DFT results

Task: estimate the GGA-PBE result for VMoN2 in P-6m2.
Answer: ρ_calc 7.721 g/cm^3, mean nearest-neighbour distance 2.111 Å, lattice parameter a 2.819 Å, unit-cell parameter c 5.465 Å and mean bond length between the V site and its 6 nearest neighbours 2.096 Å

Q: What does GGA-PBE give for Ga2Al3Sb4As in R3m?
A: The ρ_calc is 4.513 g/cm^3, the mean nearest-neighbour distance is 2.628 Å, the lattice parameter a is 4.336 Å, the unit-cell parameter c is 53.03 Å and the mean bond length between the Sb site and its 4 nearest neighbours is 2.675 Å.